DFT results

With rev-vdW-DF2, we obtain for ZrBrClI2 (C2) a mixing energy relative to ZrBr₂I₂ and ZrCl₂I₂ in the C2/c structure of 0.892 meV per atom and a direction-averaged hole mass mh (harmonic mean) of 0.668 m0.
Calculations on Zr₂Br₃ClI₄ (P1, triclinic) with rev-vdW-DF2 yield a mixing energy relative to ZrBr₂I₂ and ZrCl₂I₂ in the C2/c structure of 0.679 meV per atom and a direction-averaged hole mass mh (harmonic mean) of 0.673 m0.